| compound | space group | case | theory | remark | result |
|---|---|---|---|---|---|
| polar orthorhombic (Pca21) Hf0.5Zr0.5O2 with Ag on 6.25% of the cation sites and compensating vacancies on 4.69% of the O sites | - | stress-free, one quasi-random Hf15Zr15Ag2O61 cell, single domain, axis 1 the long one and 3 along the polarization as counted from fluorite | LDA | not checked against measurements; functionals disagree widely | piezoelectric constant e33 -0.87 C/m2 |
| V_Ga(H)_2 defect near the interface of an Al2O3 overlayer on GaN(0001) | - | interface 1 (Al2O3 on Ga-polar GaN(0001)), 3.4 Å into the GaN | HSE06 | one site in one model | net spin moment, q = +5 0.00 Bohr magnetons |
| V_O near the a-Al2O3/bixbyite-In2O3(001) interface | - | at a depth of 0.0 Å in amorphous Al2O3 from interface 2 | HSE06 | one site in one model; one charge is only metastable; the defect moves or rebonds away from this site; includes a wider rearrangement of the stack; a lower structure may be missing; this method missed its lab check | E(+2/0) − EV in bixbyite In2O3 2.69 eV |
| monoclinic ZrO2 | P21/c | Sc on Zr's site, charge +1, spin 1, about C1 symmetry, nucleus: Sc with 7 O at 2.10 to 2.22 Å, part of the defect, 2.16 Å from the atom with the most spin | DD-PBE0 on HSE06 geometries | not checked against measurements; a lower, rearranged state exists; the sign means little, as η is near 1 | scandium-45 quadrupole coupling constant (QCC) 9.15 MHz |
| wurtzite ZnO with Li on 16.7% of the cation sites and Al on 16.7% of the cation sites | - | stress-free, one quasi-random Zn32Li8Al8O48 cell, uniform polarization reversal through the layered hexagonal structure | LDA | the same calculation in r2SCAN+rVV10 missed its lab check; real films switch at far lower fields | intrinsic coercive field from the maximum slope of the switching path, forward 13.7 MV/cm; intrinsic coercive field from the maximum slope of the switching path, backward 15.6 MV/cm |
| nickel disilicide | Fm-3m | single additional Au atom, having replaced one Si by kick-out, that Si pushed off its site | r²SCAN | - | Bader charge on Au -0.72 e; atomic magnetic moment of gold 0 Bohr magnetons; trace of the relaxation volume tensor 20.1 Å3; minimum Au-Si distance 2.49 Å; minimum Au-Ni distance 2.52 Å |
| wurtzite AlN with Zn on 4.17% of the cation sites and Sn on 4.17% of the cation sites | - | stress-free, one quasi-random Al44Zn2Sn2N48 cell, uniform polarization reversal through the layered hexagonal structure | PBEsol | the same calculation in r2SCAN+rVV10 missed its lab check; real films switch at far lower fields | intrinsic coercive field from the maximum slope of the switching path, forward 28.0 MV/cm; intrinsic coercive field from the maximum slope of the switching path, backward 28.2 MV/cm |
| monoclinic hafnium oxide | - | Lu-vacancy pair (Lu_Hf–V_O), charge 0, spin 1/2, on the O site with 3 Hf at a mean 2.08 Å, about C1 symmetry, nucleus: Hf with 6 O at 2.03 to 2.22 Å, with the most spin | HSE06 | hardly checked against measurements for such a metal; the orbital term is left out, and may be large; the isotropic part lacks core polarization | ¹⁷⁷Hf isotropic hyperfine parameter a_iso 172 MHz; ¹⁷⁷Hf anisotropic hyperfine parameter b (A∥ = a + 2b) 13.9 MHz |
| pristine (100) face of MgO | - | ordered monolayer of the phosphonic acid C4H11O3P (R-PO(OH)2 → RPO3H* + H*, R = butyl, H* on a surface anion), packing density 3.25 molecules/nm², 2 per supercell | rev-vdW-DF2 | not checked against measurements | monolayer formation energy per molecule from the uncoated substrate and the vapor (negative values favorable) -2.54 eV; area-normalised energy of reaction between the uncoated substrate and the vapour (negative when exothermic) -8.3 eV/nm² |
| rhodium silicide | Pnma | random distribution of interstitial oxygen, c = 12.0/100 per lattice site | PBEsol | a cell changed shape, which a film might not allow | atomic RMSD from ideal lattice sites 0.36 Å; greatest principal strain in any simulation cell with respect to the perfect crystal of equal volume, uncertain by ≤2 points 4.0 %; average number of silicon atoms coordinating an interstitial 2.7; average number of rhodium atoms coordinating an interstitial 0.9 |
| aluminum nitride | - | Mo-on-Al substitution (Mo_Al), charge +2, spin 1/2, about Cs symmetry, nucleus: N with 1 Mo at 1.95 Å and 3 Al at 1.96 Å, 1.95 Å from the atom with the most spin | r²SCAN on HSE06 geometries | - | CQ(¹⁴N) -0.81 MHz; net unpaired spin inside the atomic Voronoi polyhedron 0.056 electrons |
| aqueous acid attack by H3O⁺ on cluster-modeled low-k organosilicate (Si(OH)3-CH3) with hydrolytic Si-C bond rupture | - | 2 more H2O in the explicit shell, etchant at 1 mol/L, alternative route, not the lowest found, dissociative (bond breaks first) | DLPNO-CCSD(T)/CBS//B3LYP-D4 plus ωB97M-V/SMD solvation | this method missed its lab check; probably too high, as the hydronium must stay beside the bond | overall free-energy barrier ΔG‡ (25 °C, largest climb from the reactants or any earlier minimum) 177.1 kJ/mol |
| surface reaction BF2_ads → BF_ads + F_ads on single-crystal Pt(111) | - | - | rev-vdW-DF2 | - | F-B bond length in the transition state (breaking bond) 2.36 Å; magnitude of the imaginary vibrational wavenumber at the saddle point, slab kept rigid 207 cm-1; q_ads(TS), net Bader charge -0.01 e; ZPE correction to the forward barrier -0.06 eV |
| amorphous multicomponent oxide with In, Ga and Zn cations in a mole ratio of 3:2:1 | - | Zn atom (bonded to 4 O at 1.93 to 2.20 Å), undefected host, quenched structure no. 5 | r²SCAN | such values missed their lab check; a learned potential made the glass | ⁶⁷Zn C_Q -26.3 MHz; quadrupolar asymmetry parameter ηQ 0.67 |
| zinc-blende ZnS | F-43m | Bi on S's site | HSE06 | not checked against measurements | zero-phonon line for hole capture in charge state -1 1.79 eV; reorganisation energy λ for hole capture by a centre of charge -1 0.39 eV; average phonon energy ⟨ħω⟩ for hole trapping at a defect of charge -1 28 meV; lower-bound Huang-Rhys factor for capture of a hole by the defect with charge -1 13.8; crossing-point barrier for nonradiative multiphonon hole capture by the center in charge state -1 1.27 eV; PL band maximum ħω_max for radiative capture of a VBM hole in charge state -1 1.41 eV |
| bare W(110) | - | ordered monolayer of the carboxylic acid C7HF5O2 (R-COOH → RCOO* + ½ H2, R = pentafluorophenyl), 2.83 molecules per nm², 1 per cell | BEEF-vdW on rev-vdW-DF2 geometries | not checked against measurements; a carboxylate has bent over, and binds through its carbon too | monolayer formation energy per molecule from the uncoated substrate and the vapor (negative values favorable) -1.99 eV |
| gallium antimonide | - | vacancy-H pair (V_Sb–H_i), charge +2, atom: Sb with 4 Ga at 2.61 to 2.69 Å, 4.4 Å from the defect | r²SCAN ΔSCF | such values missed their lab check, which had only other elements; one k-point can split like atoms by about 0.3 eV | Sb 3d core-level shift relative to the perfect crystal 0.47 eV; initial-state Sb 3d binding-energy shift with respect to the pristine crystal 0.49 eV; final-state relaxation contribution to the Sb 3d BE shift from the perfect-lattice value -0.02 eV |
| amorphous multicomponent oxide with In, Ga and Zn cations in a mole ratio of 3:1:2 | - | O atom (bonded to 1 In and 3 Zn; 3.38 Å from the defect) at an O vacancy (charge +2; the missing O was bonded to 2 In and 1 Zn; nearest metals Zn at 2.2 Å, In at 2.6 Å, In at 2.6 Å, Zn at 2.9 Å and In at 3.1 Å) | HSE06 on r²SCAN geometries | such values missed their lab check; a learned potential made the glass | C_Q (e²qQ/h) of ¹⁷O 2.75 MHz |
| thermal ALD of TiSi2 on Si-terminated C49-TiSi2(021) (axes a < c < b) from TiF4, then SiH3N(CH3)2 | - | doses: 10 Pa for 2 s then 100 Pa for 10 s, with 5 s purges | a mean-field microkinetic model on RPBE//rev-vdW-DF2 (worse than guessing on published processes) | this model missed its lab check; some by-products' volatility is assumed; no growth of TiSi2; that may be false, as this functional puts deposition too far uphill | net Si growth per cycle at 100 °C 0.00 atoms/nm²; net Ti growth per cycle at 100 °C 0.00 atoms/nm²; net Si growth per cycle at 200 °C 0.00 atoms/nm²; net Ti growth per cycle at 200 °C 0.00 atoms/nm²; net Si growth per cycle at 300 °C 0.013 atoms/nm²; net Ti growth per cycle at 300 °C 0.00 atoms/nm² |
| Ti-O bond breaking by HF(aq) in TiO2 modeled as a Ti(OH)3-OTi(OH)3 cluster | - | 3 additional explicit water molecules, 1 M etchant, pathway in which the metal first binds the incoming group | ωB97M-V/C-PCM//B3LYP-D4 | this method missed its lab check; the change with temperature is unreliable; the metal has fewer neighbors than in many solids, so may react far more easily than its film; the metal may hold too few waters; ωB97M-V's barriers on metals are below measured ones; forms with a further bridge, which can be much lower, were left out | log10 of the reaction rate per bond in 1/s from the Eyring equation at 80 °C with 1 M etchant 4.7 |
| Os2Al3 | I4/mmm | free-standing [110] nanowire (d = 0.63 nm), 10 atoms per unit cell, composition Al6Os4, T = 300 K, transport along the wire axis | PBEsol on rescaled r²SCAN geometries | not checked against measurements; functionals differ widely on its moments | ballistic Landauer conductance 3.07 G₀; area-specific ballistic conductance G_bal/A 0.765 ×10¹⁵ S/m²; bulk-normalized ballistic conductance per area 1.32; (σ/τ)/(σ/τ)_bulk at equal constant τ 1.03 |
| a bilayer of ZrSSe (Se-Zr-S from the bottom) on HfSe2 in AbC BcA stacking | - | sites lettered from the bottom, anions in capitals, strained to a common lattice | optB86b-vdW | not checked against measurements | valence band edge Ev relative to the vacuum above the top surface -5.574 eV; vacuum-aligned CBM (top-side vacuum reference) -5.321 eV |
| palladium silicide | P-62m | Li diffusion via vacancies, at a Pd lattice site with a paired Pd vacancy, rich limits bounded by the pure elements or by spontaneously forming vacancies, no competing compounds included | r²SCAN | this method missed its lab check; the whole cell distorts, so it may depend on the cell's size; diffusion in real samples may be far faster | activation energy of diffusion with equilibrium vacancies, Pd-rich 2.70 eV; activation energy of diffusion with equilibrium vacancies, Si-rich 1.66 eV |
| reaction Ru(C6H6)(chd)* → Ru(C6H6)* + chd* on Ru(10-15) precovered with 5.9 NH per nm² | - | 1.69 nm² cell, chd: 1,3-cyclohexadiene | optB88-vdW//rev-vdW-DF2 | the same calculation in rev-vdW-DF2 missed its lab check on clean surfaces' barriers; the barrier may be far too high, as the path may not begin at the reactant's lowest pose; the layer rearranges into a higher form than its reference, and a lower one may exist; the search may have missed a lower arrangement of the layer; DFT didn't follow the whole path | transition-state energy referenced to the vapour-phase reactant -1.01 eV |